amorphous In-Zn-O with In:Zn = 1:5, O atom (neighbours Zn at 1.98 Å (which has 4 O), Zn at 2.03 Å (4 O), In at 2.11 Å (3 O), In at 2.34 Å (5 O); 3.35 Å from the defect) at an O vacancy with one H 2.7 Å away (charge 0; as H on metal; the missing O was bonded to 1 In and 2 Zn; the metals nearest to the vacant site are In at 1.7 Å, Zn at 2.2 Å, Zn at 2.5 Å, Zn at 2.6 Å and Zn at 3.1 Å) by HSE06 on r2SCAN geometries (remark: not checked against measurements; a learned potential made the glass; this form is never the stable one in HSE06) -> ¹⁷O isotropic hyperfine coupling constant -22.7 MHz, oxygen-17 principal hyperfine parameter A of smallest magnitude -11.9 MHz, intermediate-magnitude principal value of the ¹⁷O hyperfine tensor -12.3 MHz, ¹⁷O hyperfine coupling Azz (largest-magnitude principal value) -43.9 MHz
reaction Ir(cod)(Cp)* → Ir(cyclo[CCHCHCHCH])(cod)* + H* on Ir(211) precovered with 7.7 CO per nm², 1.82 nm² cell, cod: 1,5-cyclooctadiene by r2SCAN+rVV10//rev-vdW-DF2 (remark: the same calculation in rev-vdW-DF2 missed its lab check on clean surfaces' barriers; the saddle has no imaginary mode on a rigid slab; the barrier may be too low, as DFT didn't follow the whole path; any barrier to entering the layer is left out) -> saddle-point energy with respect to the gaseous reactant -1.17 eV
a-InGaZnO4, hydroxyl's O at interstitial H (charge +1) by r2SCAN with half a core hole (remark: such values missed their lab check; a learned potential made the glass; some sites aren't minima in HSE06; some sites include a lasting rearrangement of the glass) -> 66-site average of the O K-edge NEXAFS centroid shift with respect to the same atom in the defect-free cell 1.33 eV, shift of the intensity-weighted mean energy of the oxygen K-edge absorption from the same atom's defect-free value, minimum over 66 sites 0.74 eV, O K-edge XANES centroid shift vs. the same atom without the defect (max of 66 sites) 1.89 eV, 1σ width of the distribution of O K-edge absorption centroid shifts over 66 sites 0.21 eV
HfO2/SiO2/(110) Si heterostructure, O atom (bonded to 3 Hf at 2.01 to 2.04 Å; 2.2 Å from the defect's centre; 1.3 Å into the amorphous HfO2 from the SiO2/HfO2 interface nearest the channel's upper face) at an O vacancy (charge 0; 0.6 Å into the amorphous SiO2 from the SiO2/HfO2 interface nearest the channel's upper face) in a stack by r2SCAN ΔSCF on HSE06 geometries (remark: atoms' shifts narrowly missed their lab check; one small model of the interface) -> ΔBE (O 1s, same atom, with defect minus without) 0.25 eV